Computed values

- W-doped Zn₂SnO₄ (P₄₁₂₂), 12.5% W_Zn, 3.1×10²¹ cm⁻³, periodic neutral doping, 6 O neighbour shell, cell fixed at the r2SCAN lattice of the undoped host, site symmetry 2: DFT (r2SCAN) (remark: not checked against measurements) mean nearest-neighbor distance of W 2.120 Å, shortest nearest-neighbor distance of W 2.101 Å, longest nearest-neighbor distance of W 2.143 Å, displacement of W from the lattice site 0.06 Å, magnetic moment per dopant 3 μB, mean nearest-neighbor distance of the replaced atom in the undoped host 2.123 Å